Within PW91, Sc₂InGaO₆ (R3) is found to have a formation energy per atom of -2.65 eV per atom.
Within PBEsol, InAlAsSb (R3m) is found to have a formation energy per atom of -0.14 eV per atom.
Within PBE, ZrSiO₄ (F4̄3m) is found to have a formation energy per atom of -3.04 eV per atom. In experiments on ZrSiO4 (zircon, I41/amd), the formation enthalpy is -2033.4 kJ/mol (298 K).
Within PBEsol, FeB2N3 (R32) (spins ferromagnetic) (remark: doubtful) is found to have a formation energy per atom of -0.51 eV per atom.
Within PBE+D3(BJ), TaRe₂SnSe₃S₅ (P3m1) is found to have a formation energy per atom of -0.41 eV per atom.
Within LDA, Sc₂GeSiO₇ (Cm) (remark: doubtful: it includes the strain energy of another functional's geometry) is found to have a formation energy per atom of -3.18 eV per atom.
TaNbO₅ (I4mm) was studied in PBE, where its formation energy per atom equals -2.68 eV per atom.
AgSn₂ (P6/mmm) was studied in PBE, where its formation energy per atom equals 0.17 eV per atom.
MgWO₄ (I4₁/amd) was studied in LDA (remark: doubtful: it includes the strain energy of another functional's geometry), where its formation energy per atom equals -2.64 eV per atom. When MgWO4 (P2/c) is measured, the formation enthalpy is -366.3 kcal/mol (298 K).
Within PBE, LiCuO₂ (R3̄m) (remark: not the ground state; doubtful: it includes the strain energy of another functional's geometry) is found to have a formation energy per atom of -1.03 eV per atom.
spinel Ni₂GeO₄ (FM spin arrangement) was studied in LDA (remark: doubtful: it includes the strain energy of another functional's geometry), where its formation energy per atom equals -1.30 eV per atom.
Fe4Co3Ni (Cmmm) was studied in PBE, where its formation energy per atom equals -0.02 eV per atom.
Within PET-MAD-S 1.6 (machine-learned potential), MoH (P4₂/mmc) is found to have a formation energy per atom of 0.20 eV per atom.
Within MACE-MPA-0+D3(BJ) (machine-learned potential), Mg₃ZnO₄ (R3̄m) is found to have a formation energy per atom of -2.60 eV per atom.
Cd₆HgSeTe₆ (Cm) was studied in PBE, where its formation energy per atom equals -0.43 eV per atom.
Within PBE, InAlN₂ (I4̄2d) is found to have a formation energy per atom of -0.59 eV per atom.
B₂NSb (P6̄m2) was studied in MS2 (remark: doubtful: it includes the strain energy of another functional's geometry), where its formation energy per atom equals 1.70 eV per atom.
Within RPBE, NaSbF₄ (R3̄m) is found to have a formation energy per atom of -2.31 eV per atom.
Within SevenNet-l3i5 (machine-learned potential), SnHf₂SiO₈ (Pmmn) is found to have a formation energy per atom of -2.73 eV per atom.
Within PET-OMat-S (machine-learned potential), Pd2Pt2SeSTe2 (P3m1) is found to have a formation energy per atom of -0.20 eV per atom.
Ba2RuNbO6 (P4/mmm) was studied in MACE-MPA-0 (machine-learned potential), where its formation energy per atom equals -2.45 eV per atom.
Within r2SCAN, AlSb (P4/mmm) (remark: doubtful: it includes the strain energy of another functional's geometry) is found to have a formation energy per atom of 0.34 eV per atom. Experiment gives AlSb (cubic, F-43m) a formation enthalpy of -50.2 kJ/mol (298 K).
Sr₄HfO₆ (R3̄c) was studied in SCAN (remark: doubtful: it includes the strain energy of another functional's geometry), where its formation energy per atom equals -3.30 eV per atom.
ScB₃N₄ (Imm2) was studied in PET-MAD-S 1.6 (machine-learned potential) (remark: doubtful: it includes the strain energy of another functional's geometry), where its formation energy per atom equals -0.60 eV per atom.